First-principles data

## low-density non-crystalline InGaZnO₄ (mass density 4.75 g/cm³), O atom (bonded to 1 In, 1 Ga and 1 Zn; to 2 In, 1 Ga and 1 Zn without the defect; 2.92 Å from the defect) at an O vacancy holding one H (charge +1; as H on metal; the missing O was bonded to 3 In; nearest metals In at 1.9 Å, In at 2.1 Å, In at 2.1 Å, Zn at 3.2 Å and Zn at 3.4 Å)
HSE06 on r²SCAN geometries results
remark: such values missed their lab check; a learned potential made the glass
quadrupole coupling C_Q of ¹⁷O: 4.48 MHz

## amorphous In-Ga-Zn oxide (In:Ga:Zn = 2:2:1), O atom (bonded to 1 In, 1 Ga and 1 Zn at 1.80 to 2.08 Å), defect-free, quenched sample 8
r²SCAN with semicore states results
remark: such values missed their lab check; a learned potential made the glass
quadrupole coupling C_Q of ¹⁷O: 5.09 MHz

## amorphous In-Ga-Zn-O (In:Ga:Zn = 1:1:2), O atom (bonded to 1 In and 3 Zn; 3.03 Å from the defect) at an O vacancy holding one H (charge +1; as H on metal; the missing O was bonded to 1 In, 1 Ga and 2 Zn; nearest metals Zn at 1.9 Å, Ga at 1.9 Å, In at 2.2 Å, Zn at 2.4 Å and In at 3.4 Å)
LAK on r²SCAN geometries results
remark: such values missed their lab check; a learned potential made the glass
quadrupole coupling C_Q of ¹⁷O: 4.15 MHz

## amorphous In-Ga-Zn oxide (In:Ga:Zn = 2:3:1), O atom (bonded to 2 In and 1 Zn; 3.75 Å from the defect) at interstitial H (charge -1; as a hydroxyl; nearest metals Ga at 2.5 Å, In at 2.5 Å, Ga at 2.6 Å, Ga at 3.0 Å and Ga at 3.0 Å)
LAK on r²SCAN geometries results
remark: such values missed their lab check; a learned potential made the glass; it may ionize in a larger cell; metals trap two of the electrons, and in HSE06 such forms are almost never as stable as charge +1
quadrupole coupling C_Q of ¹⁷O: 2.93 MHz

## amorphous In-Ga-Zn-O (In:Ga:Zn = 1:1:4), O atom (bonded to 1 In and 3 Zn; 3.33 Å from the defect) at an O vacancy (charge 0; the missing O was bonded to 1 In, 1 Ga and 1 Zn; nearest metals In at 1.9 Å, Zn at 2.0 Å, Ga at 2.0 Å, Zn at 3.2 Å and Zn at 3.3 Å)
r²SCAN results
remark: such values missed their lab check; a learned potential made the glass; it may ionize in a larger cell
quadrupole coupling C_Q of ¹⁷O: -2.14 MHz
field-gradient asymmetry η: 0.76

## amorphous In-Ga-Zn-O (In:Ga:Zn = 1:2:1), O atom (bonded to 2 In, 1 Ga and 1 Zn at 1.93 to 2.32 Å), defect-free quenched configuration #3
r²SCAN results
remark: such values missed their lab check; a learned potential made the glass
quadrupole coupling C_Q of ¹⁷O: 3.08 MHz
field-gradient asymmetry η: 0.35

## amorphous In-Ga-Zn oxide (In:Ga:Zn = 10:1:1), O atom (of a hydroxyl; neighbours In at 2.08 Å (which has 5 O), In at 2.21 Å (6 O); H at 0.983 Å; 0.98 Å from the defect) at interstitial H (charge -1; as a hydroxyl; nearest metals In at 2.5 Å, In at 2.8 Å, In at 2.8 Å, Ga at 2.8 Å and Zn at 2.9 Å)
r²SCAN results
remark: such values missed their lab check; a learned potential made the glass; it may ionize in a larger cell; metals trap two of the electrons, and in HSE06 such forms are almost never as stable as charge +1; includes a lasting rearrangement of the glass; the sign means little, as η is near 1
quadrupole coupling C_Q of ¹⁷O: -5.88 MHz
field-gradient asymmetry η: 0.98

## amorphous In-Ga-O with In:Ga = 1:1, O atom (bonded to 3 In; 3.85 Å from the defect) at interstitial H (charge -1; as a hydroxyl; nearest metals Ga at 2.5 Å, In at 2.6 Å, Ga at 2.8 Å, In at 3.2 Å and In at 3.3 Å)
LAK on r²SCAN geometries results
remark: such values missed their lab check; a learned potential made the glass; metals trap two of the electrons, and in HSE06 such forms are almost never as stable as charge +1
quadrupole coupling C_Q of ¹⁷O: 4.23 MHz

## amorphous In-Ga-Zn-O (In:Ga:Zn = 3:2:1), O atom (bonded to 1 In, 1 Ga and 1 Zn; to 1 In and 2 Ga without the defect; 3.13 Å from the defect) at an O vacancy (charge +2; the missing O was bonded to 3 In and 1 Ga; nearest metals Ga at 2.1 Å, In at 2.3 Å, In at 2.4 Å, In at 2.8 Å and Zn at 2.9 Å)
LAK on r²SCAN geometries results
remark: such values missed their lab check; a learned potential made the glass; includes a lasting rearrangement of the glass
quadrupole coupling C_Q of ¹⁷O: 4.50 MHz

## amorphous In-Ga-Zn-O (In:Ga:Zn = 2:1:3), O atom (of a hydroxyl; neighbours Zn at 2.23 Å (which has 4 O), Zn at 2.28 Å (5 O), In at 2.35 Å (6 O), In at 2.44 Å (6 O); H at 0.974 Å; 0.97 Å from the defect) at interstitial H (charge -1; as a hydroxyl; nearest metals Zn at 2.5 Å, Zn at 2.6 Å, In at 2.7 Å, In at 2.9 Å and Zn at 2.9 Å)
r²SCAN results
remark: such values missed their lab check; a learned potential made the glass; it may ionize in a larger cell; metals trap two of the electrons, and in HSE06 such forms are almost never as stable as charge +1
quadrupole coupling C_Q of ¹⁷O: -6.73 MHz
field-gradient asymmetry η: 0.21

## amorphous In-Ga-Zn oxide (In:Ga:Zn = 4:2:3), O atom (bonded to 2 In and 1 Zn; 3.30 Å from the defect) at interstitial H (charge +1; as a hydroxyl; nearest metals Ga at 2.5 Å, In at 2.5 Å, In at 2.6 Å, Ga at 2.7 Å and In at 2.8 Å)
LAK on r²SCAN geometries results
remark: such values missed their lab check; a learned potential made the glass
quadrupole coupling C_Q of ¹⁷O: 3.35 MHz

## amorphous In-Ga-Zn-O (In:Ga:Zn = 2:1:1), O atom (bonded to 2 In, 1 Ga and 1 Zn; 3.98 Å from the defect) at interstitial H (charge -1; as a hydroxyl; nearest metals In at 2.5 Å, Zn at 2.6 Å, Ga at 2.6 Å, In at 2.6 Å and In at 3.0 Å)
r²SCAN results
remark: such values missed their lab check; a learned potential made the glass; it may ionize in a larger cell; metals trap two of the electrons, and in HSE06 such forms are almost never as stable as charge +1; includes a lasting rearrangement of the glass; the sign means little, as η is near 1
quadrupole coupling C_Q of ¹⁷O: 1.75 MHz
field-gradient asymmetry η: 0.99

## a-Ga₂O₃, O atom (bonded to 3 Ga; 2.76 Å from the defect) at an O vacancy holding two H (charge +2; as one H on metal and a hydroxyl; the missing O was bonded to 4 Ga; nearest metals Ga at 1.8 Å, Ga at 2.1 Å, Ga at 2.2 Å, Ga at 2.4 Å and Ga at 3.3 Å)
LAK on r²SCAN geometries results
remark: such values missed their lab check; a learned potential made the glass
quadrupole coupling C_Q of ¹⁷O: 6.41 MHz

## amorphous In-Ga-Zn-O (In:Ga:Zn = 3:1:1), O atom (bonded to 3 In; to 2 In and 1 Zn without the defect; 2.65 Å from the defect) at interstitial H (charge -1; as H on metal; nearest metals Zn at 1.6 Å, Zn at 1.7 Å, In at 2.6 Å, In at 2.7 Å and In at 3.5 Å)
r²SCAN results
remark: such values missed their lab check; a learned potential made the glass; usually not the lowest form at this charge; includes a lasting rearrangement of the glass
quadrupole coupling C_Q of ¹⁷O: 5.13 MHz
field-gradient asymmetry η: 0.35

## amorphous In-Ga-Zn oxide (In:Ga:Zn = 4:1:1), O atom (bonded to 3 In and 1 Zn; 2.88 Å from the defect) at an O vacancy (charge +2; the missing O was bonded to 2 In and 1 Ga; nearest metals In at 2.1 Å, In at 2.2 Å, Ga at 2.2 Å, In at 3.2 Å and In at 3.9 Å)
r²SCAN results
remark: such values missed their lab check; a learned potential made the glass
quadrupole coupling C_Q of ¹⁷O: 3.31 MHz
field-gradient asymmetry η: 0.74

## amorphous In-Ga-Zn-O (In:Ga:Zn = 5:1:3), O atom (bonded to 2 In and 1 Zn; 2.67 Å from the defect) at an O vacancy holding two H (charge +2; as one H on metal and a hydroxyl; the missing O was bonded to 3 In and 1 Ga; nearest metals Ga at 1.8 Å, In at 2.3 Å, In at 2.3 Å, In at 2.3 Å and In at 3.5 Å)
LAK on r²SCAN geometries results
remark: such values missed their lab check; a learned potential made the glass
quadrupole coupling C_Q of ¹⁷O: 3.33 MHz

## amorphous In-Ga-Zn-O (In:Ga:Zn = 1:4:1), O atom (bonded to 4 Ga; to 3 Ga without the defect; 2.87 Å from the defect) at interstitial H (charge -1; as H on metal; nearest metals Ga at 1.5 Å, Zn at 1.7 Å, Ga at 2.9 Å, Ga at 3.3 Å and Ga at 3.4 Å)
r²SCAN results
remark: such values missed their lab check; a learned potential made the glass; usually not the lowest form at this charge
quadrupole coupling C_Q of ¹⁷O: 4.55 MHz
field-gradient asymmetry η: 0.23

## amorphous In-Ga-Zn-O (In:Ga:Zn = 3:1:2), O atom (bonded to 1 In, 1 Ga and 1 Zn; 3.02 Å from the defect) at interstitial H (charge -1; as H on metal; nearest metals Zn at 1.6 Å, Zn at 1.7 Å, Ga at 3.1 Å, In at 3.3 Å and In at 3.3 Å)
r²SCAN results
remark: such values missed their lab check; a learned potential made the glass; usually not the lowest form at this charge
quadrupole coupling C_Q of ¹⁷O: -3.14 MHz
field-gradient asymmetry η: 0.89